{"formula": "InGaZnO4 in the amorphous phase", "case": "O atom (bonded to 2 In and 1 Ga; 3.80 Å from the defect) at an O vacancy holding two H (charge +2; as one H on metal and a hydroxyl; the missing O was bonded to 3 In; nearest metals In at 2.0 Å, In at 2.1 Å, In at 2.3 Å, Zn at 3.1 Å and In at 3.2 Å)", "xc": "LAK on r2SCAN geometries", "remark": "such values missed their lab check; a learned potential made the glass", "quadrupole coupling C_Q of ¹⁷O [MHz]": 4.83}
{"formula": "a-In–Ga–Zn–O with cation ratio In:Ga:Zn = 2:1:2", "case": "O atom (bonded to 1 In, 1 Ga and 1 Zn; 3.20 Å from the defect) at an O vacancy holding one H (charge +1; as H on metal; the missing O was bonded to 2 Ga and 1 Zn; nearest metals Ga at 1.8 Å, Zn at 2.1 Å, Ga at 2.3 Å, Zn at 2.9 Å and In at 3.2 Å)", "xc": "HSE06 on r2SCAN geometries", "remark": "such values missed their lab check; a learned potential made the glass", "quadrupole coupling C_Q of ¹⁷O [MHz]": 4.26}
{"formula": "a-In–Ga–Zn–O with cation ratio In:Ga:Zn = 3:1:2", "case": "O atom (bonded to 1 In and 2 Zn at 1.91 to 2.07 Å), defect-free quenched configuration #5", "xc": "LAK on r2SCAN geometries", "remark": "such values missed their lab check; a learned potential made the glass", "quadrupole coupling C_Q of ¹⁷O [MHz]": 3.97}
{"formula": "a-In–Ga–Zn–O with cation ratio In:Ga:Zn = 4:1:1", "case": "O atom (bonded to 4 In at 2.10 to 2.33 Å), defect-free quenched configuration #2", "xc": "r2SCAN with semicore states", "remark": "such values missed their lab check; a learned potential made the glass; the sign means little, as η is near 1", "quadrupole coupling C_Q of ¹⁷O [MHz]": 2.28}
{"formula": "amorphous In-Ga-O with In:Ga = 3:1", "case": "O atom (bonded to 3 In; 2.77 Å from the defect) at an O vacancy holding one H (charge +1; as H on metal; the missing O was bonded to 1 In and 2 Ga; nearest metals Ga at 1.8 Å, Ga at 2.2 Å, In at 2.3 Å, In at 3.2 Å and Ga at 3.2 Å)", "xc": "LAK on r2SCAN geometries", "remark": "such values missed their lab check; a learned potential made the glass", "quadrupole coupling C_Q of ¹⁷O [MHz]": 5.51}
{"formula": "amorphous In-Zn-O with In:Zn = 1:5", "case": "O atom (bonded to 4 Zn at 1.93 to 2.03 Å), defect-free quenched configuration #2", "xc": "HSE06 on r2SCAN geometries", "remark": "such values missed their lab check; a learned potential made the glass", "quadrupole coupling C_Q of ¹⁷O [MHz]": -2.20}
{"formula": "a-In–Ga–Zn–O with cation ratio In:Ga:Zn = 1:3:2", "case": "O atom (bonded to 3 In and 1 Ga; 3.41 Å from the defect) at interstitial H (charge -1; as H on metal; nearest metals Zn at 1.7 Å, In at 1.8 Å, Ga at 2.8 Å, In at 3.2 Å and Zn at 3.2 Å)", "xc": "HSE06 on r2SCAN geometries", "remark": "such values missed their lab check; a learned potential made the glass; the structure isn't a minimum in HSE06; usually not the lowest form at this charge", "quadrupole coupling C_Q of ¹⁷O [MHz]": -2.14}
{"formula": "a-In–Ga–Zn–O with cation ratio In:Ga:Zn = 1:3:6", "case": "O atom (bonded to 2 In, 1 Ga and 1 Zn at 1.95 to 2.24 Å), defect-free quenched configuration #4", "xc": "DFT (r2SCAN)", "remark": "such values missed their lab check; a learned potential made the glass", "quadrupole coupling C_Q of ¹⁷O [MHz]": 2.34, "field-gradient asymmetry η": 0.68}
{"formula": "a-In–Ga–Zn–O with cation ratio In:Ga:Zn = 5:1:6", "case": "O atom (bonded to 2 In and 2 Zn at 1.92 to 2.33 Å), defect-free quenched configuration #2", "xc": "r2SCAN with semicore states", "remark": "such values missed their lab check; a learned potential made the glass", "quadrupole coupling C_Q of ¹⁷O [MHz]": 0.33}
{"formula": "Ga2O3 in the amorphous phase", "case": "O atom (bonded to 4 Ga; 3.90 Å from the defect) at interstitial H (charge -1; as H on metal; nearest metals Ga at 1.5 Å, Ga at 2.9 Å, Ga at 2.9 Å, Ga at 3.0 Å and Ga at 3.0 Å)", "xc": "DFT (r2SCAN)", "remark": "such values missed their lab check; a learned potential made the glass; usually not the lowest form at this charge; includes a lasting rearrangement of the glass", "quadrupole coupling C_Q of ¹⁷O [MHz]": -2.50, "field-gradient asymmetry η": 0.83}
{"formula": "amorphous In-Ga-O with In:Ga = 1:1", "case": "O atom (bonded to 2 In and 1 Ga; 3.62 Å from the defect) at interstitial H (charge +1; as a hydroxyl; nearest metals Ga at 2.4 Å, In at 2.7 Å, Ga at 3.0 Å, Ga at 3.0 Å and In at 3.1 Å)", "xc": "LAK on r2SCAN geometries", "remark": "such values missed their lab check; a learned potential made the glass", "quadrupole coupling C_Q of ¹⁷O [MHz]": 4.94}
{"formula": "a-In–Ga–Zn–O with cation ratio In:Ga:Zn = 10:1:1", "case": "O atom (bonded to 3 In and 1 Zn; 3.92 Å from the defect) at an O vacancy holding one H (charge +1; as H on metal; the missing O was bonded to 4 In; nearest metals In at 2.2 Å, In at 2.2 Å, In at 2.5 Å, In at 3.1 Å and Zn at 3.4 Å)", "xc": "LAK on r2SCAN geometries", "remark": "such values missed their lab check; a learned potential made the glass", "quadrupole coupling C_Q of ¹⁷O [MHz]": -2.38}